Calculated properties

Crystal, Symmetry, System, Theory, Remark, Hf-177 isotropic HFCC [MHz], ¹⁷⁷Hf anisotropic hyperfine parameter b (A∥ = a + 2b) [MHz]
HfO2, Pca21, "Ti on Hf's site next to interstitial H, charge -2, spin 1/2, about C1 symmetry, nucleus: Hf with 7 O at 2.02 to 2.30 Å, 3.72 Å from the atom with the most spin", PBEsol on HSE06 geometries, hardly checked against measurements for such a metal; the electron may be partly the host's own; the isotropic part lacks core polarization, 5.41, 0.19